Calculated properties

rev-vdW-DF2 gives Cu(dmap)2 adsorbed on Cu(111) (dmap: 1-dimethylamino-2-propoxide) a shortest copper-copper bond from adsorbate to surface of 2.59 angstrom, a minimum bond length from adsorbed-species oxygen to surface copper of 2.04 angstrom, a longest C-C bond length in the adsorbate of 1.53 angstrom, a d_Cu–O of the adsorbed species of 1.90 angstrom, a d_C–O of the adsorbed species of 1.43 angstrom and a maximum C-N bond length within the adsorbate of 1.47 angstrom. rev-vdW-DF2 gives Cu(acac)2 adsorbed on Al-terminated θ-CuAl2(001) precovered with 2.7 CH3CH(CH2)CH3 per nm² (1.83 nm² cell, acac: acetylacetonate) (remark: the surface itself rearranges; it may split as it lands; the search may have missed a lower arrangement of the layer) a shortest copper-copper bond from adsorbate to surface of 2.40 angstrom, a minimum bond length from adsorbed-species copper to surface aluminum of 2.45 angstrom, a minimum bond length from adsorbed-species carbon to surface aluminum of 2.11 angstrom, a minimum bond length from adsorbed-species oxygen to surface aluminum of 1.79 angstrom, a longest C-C bond length in the adsorbate of 1.54 angstrom and a maximum C-O bond length within the adsorbate of 1.50 angstrom.